Calculated properties

r2SCAN molecular dynamics gives one impact of a neutral 5 eV Ar atom on graphite (0001) (45° off-normal incidence, aimed along a line 1.90 Å from one top-layer C atom and 0.92 Å from another, substrate temperature 0 K) (remark: not checked against measurements; one trajectory, not a mean) a θ<sub>f</sub> (scattered Ar, from normal) of 59 ° and an Ar scattering angle on reflection (0 = undeflected) of 76 °.